We ran SevenNet-0 (machine-learned potential) on Ag2CoGeSe4 (Pmn21) (remark: not the ground state) and found that its E_form is -0.17 eV per atom. When PbSiO4 (F-43m) (on the lattice of SnSiO4) is calculated with DSH, the theoretical VBM–CBM gap is 7.16 eV. When magnesium ruthenium palladium germanide (Mg3RuPd2Ge3) (P-62m) is calculated with PBEsol, the lowest ω_opt(Γ) (< 0 if imaginary) is 103.0 1/cm. When manganese cobalt silicide (MnCoSi) (P-62m) is calculated with MACE-MPA-0 (machine-learned potential), the incompressibility is 157 GPa. We ran MACE-MPA-0 (machine-learned potential) on cesium tantalum selenide (Cs3TaSe4) (I-42m) and found that its V/N is 49.5 Å³/atom. When the Co-Pt-Ti-Al compound CoPt3Ti3Al (C222) is calculated with EAM (force field), the V/N is 15.4 Å³/atom. When CH3N3O2Se (P-1) (+1.6% biaxial strain in the (010) plane, other dimensions held) is calculated with rVV10, the electron effective mass m* is 2.59 m_0. We ran rev-vdW-DF2 on Ge4OF6 (R3) (remark: doubtful) and found that its hole effective mass (harmonic mean over directions) is 3.089 m_0. We ran SG4 on Zr2GeC MAX phase (P63/mmc) and found that its DOS within ~0.2 eV of EF is 0.347 states/eV per atom. We ran PBEsol on the Mo-Pd compound MoPd7 (I4/mmm) (-1.5% biaxial strain in the (100) plane) and found that its DOS within ~0.2 eV of EF is 0.910 states/eV per atom, its strain energy Es is 5.759 meV/atom and its avg. in-plane stress (+ = tension) is -4.321 GPa. When Ni2SiO4 (dinickel orthosilicate) (Fd-3m) (-1% uniaxial strain along [111]) is calculated with r²SCANh, the theoretical VBM–CBM gap is 3.90 eV. When CrB-type YGe is calculated with BEEF-vdW, the E_form is -0.87 eV per atom. When CsRb3Zn2Sn2 (Pm) is calculated with PBEsol, the unit-cell parameter a is 6.871 angstrom, the length of lattice vector b is 6.677 angstrom, the lattice constant c is 7.184 angstrom, the density is 4.030 g/cm^3, the avg. NN distance rNN is 3.187 angstrom and the lattice angle β of the conventional cell is 108.7 deg. When the Nb-Sn compound Nb4Sn3 (I4/mmm) is calculated with PET-OMat-S (machine-learned potential), the lowest ω_opt(Γ) (< 0 if imaginary) is 67.29 1/cm. We ran PBEsol on CoAg6Cu5 (Immm) and found that its E_form is 0.19 eV per atom. When CaPuO4 (R-3m) is calculated with PBEsol+U, the total magnetic moment per atom is 0.33 μB/atom. We ran r2SCAN on α-sodium monouranate (+3% shear strain between [100] and [010]) and found that its avg. NN distance rNN is 2.118 angstrom, its shortest center-to-vertex distance in the U coordination polyhedron is 1.912 angstrom and its d_max from U to its first coordination shell is 1.925 angstrom. We ran mBJ on C7H7ClO4 (P-1) (at 2 GPa) (remark: doubtful) and found that its electron effective mass m* is 6.55 m_0. When IrPdSi (P4/nmm) is calculated with r2SCAN, the density is 12.78 g/cm^3, the avg. NN distance rNN is 2.348 angstrom, the unit-cell parameter a is 3.691 angstrom, the lattice constant c is 6.235 angstrom and the mean Pd-site bond distance (CN = 12) is 2.679 angstrom. We ran PBEsol on Sb2S2Se (Pnnm) and found that its density is 4.879 g/cm^3, its avg. NN distance rNN is 2.724 angstrom, its unit-cell parameter a is 5.421 angstrom, its length of lattice vector b is 12.29 angstrom, its lattice constant c is 3.951 angstrom and its mean Sb-site bond distance (CN = 6) is 2.757 angstrom. We ran r2SCAN on Rh4Cu2In2BC (I4/mmm) (+6.75% shear strain between [110] and [001]) and found that its DOS within ~0.2 eV of EF is 0.304 states/eV per atom, its strain energy Es is 5.650 meV/atom and its stress in shear is 2.196 GPa. When Sn2S3Se (Fmm2) (at 12 GPa) is calculated with rVV10, the V/N is 20.1 Å³/atom. When hafnium zirconium oxide (Hf3ZrO2) (C2/m) is calculated with HSE06, the E_form is -1.81 eV per atom. We ran HSEsol on C12H8N2O4 (P-1) and found that its theoretical VBM–CBM gap is 3.38 eV. We ran LDA on the Co-Ni-Ag-Al compound Co2NiAgAl4 (Pmm2) and found that its total magnetic moment per atom is 0.00 μB/atom. When MnTiF6 (manganese fluorotitanate) (P-1) is calculated with HSE06, the total magnetic moment per atom is 0.00 μB/atom. When C8H9IN2O3 (P-1) is calculated with SCAN+rVV10 (remark: doubtful: it includes the strain energy of another functional's geometry), the E_form is -0.38 eV per atom. We ran LDA on Ca2NiO3F (P4/nmm) (on the lattice of Sr2NiO3F) and found that its DOS within ~0.4 eV of EF is 0.426 states/eV per atom, its spin polarisation of the electronic states near the Fermi level is -5.26 % and its maximum site-projected spin moment is 0.646 μB. We ran PBEsol+D3(BJ) on CaClI (C2/m) and found that its theoretical direct gap Eg,dir is 3.981 eV. When the Ca-Mg-Ag-Zn compound Ca2MgAg4Zn3 (P-4m2) is calculated with r2SCAN, the DOS within ~0.2 eV of EF is 0.412 states/eV per atom. We ran r2SCAN on MgAl2P2 (P63/mmc) (on the lattice of MgIn2P2) and found that its c44 is 16.61 GPa, its Poisson's ratio νH in the Hill approximation is 0.225, its polycrystalline longitudinal elastic wave velocity vl is 5.913 km/s, its polycrystalline shear wave velocity is 3.524 km/s and its θD from the mean sound velocity is 409.7 K. We ran HSE06+D3 on Zr2TiS3Se3 (R3) (+1% uniaxial strain along [11-20]) and found that its V/N is 23.5 Å³/atom.